DFT results

- amorphous gallium zinc oxide with an atomic Ga:Zn ratio of 1:1, Ga atom (bonded to 4 O at 1.81 to 1.92 Å) (the 4th highest in coupling of 6 such), defect-free, quenched sample 3: r2SCAN with semicore states (remark: such values missed their lab check; a learned potential made the glass) gallium-71 quadrupolar coupling C_Q -18.1 MHz
- bare wurtzite ZnO(10-10), ordered monolayer of the phosphonic acid C6H6F9O3P (R-PO(OH)2 → RPO3H* + H*, R = 1H,1H,2H,2H-perfluorohexyl, H* on a surface anion): r2SCAN+rVV10 on rev-vdW-DF2 geometries (remark: this kind of calculation missed its lab check) packing density with the lowest energy per molecule among 1.99, 2.39 and 2.98 1.99 molecules/nm²
- Co1 Si2 (Fm-3m, cubic), randomly distributed substitutional Zn on Co sites, 5.8 per 100 lattice sites, or 17% of the Co sites, atoms at rest, averaged over directions: LDA + Kubo-Greenwood on PBEsol geometries (remark: over 15% unsure, as the sampled cells differ; the extrapolation to zero broadening is over 20% unsure) residual resistivity ρ0 19.4 μΩ·cm, residual electrical resistivity normalized by defect concentration 3.3 μΩ cm per % of sites
- α-quartz SiO2, Hf-B pair (Hf_Si–B_Si), charge 0, spin 1/2, about C1 symmetry, nucleus: Si with 4 O at 1.60 to 1.62 Å, 3.35 Å from the atom with the most spin: DD-PBE0 on HSE06 geometries net spin within the atom's Voronoi cell 0.000 electrons
- Ga1 N1, Mg-In pair (Mg_Ga–In_Ga), charge 0, spin 1/2, about C1 symmetry, nucleus: Ga with 4 N at 1.92 to 1.95 Å, 5.05 Å from the atom with the most spin: DD-PBE0 on HSE06 geometries (remark: may not be the lowest state of this charge; the cell is far too small for this state; sensitive to the k-mesh; the isotropic part lacks core polarization) Fermi contact term for ⁶⁹Ga -30.3 MHz, axial hyperfine coupling constant b of ⁶⁹Ga (with A∥ = a + 2b) 1.57 MHz
- cubic La2O3 (Ia-3), F on O's site: DD-RSH-CAM (remark: r2SCAN misplaces the host's 4f levels; a less sure level; may be too shallow; the host's gap may be too wide; this method missed its lab check) (+1/0) defect level above the top of the valence band 5.33 eV, (+1/0) defect level below the bottom of the conduction band 0.89 eV
- rutile GeO2 (P42/mnm), Hg on Ge's site, net spin 1 μB at charge +1 and 2 μB at charge 0: DD-r2SCAN (remark: such barriers missed their lab check, and real ones can be far lower) classical barrier to electron trapping by the defect in charge state +1, from configuration-coordinate curves 1.81 eV, nonradiative hole capture barrier in the Marcus approximation, charge state 0 before capture 0.00 eV
- an O vacancy with added F near the interface of amorphous Al2O3 on amorphous SiO2, 5.2 Å into the amorphous Al2O3 from interface 1: hybrid DFT (HSE06) (remark: one site in one model) net magnetic moment (spin only) in charge state 0 1 Bohr magnetons, shortest bond distance from the F atom, to a neighbouring Al, charge state 0 1.862 Å, IAO-based partial atomic charge on F at total charge 0 -0.49 e, highest Hirshfeld atomic spin density, on Al, q = 0 0.27 Bohr magnetons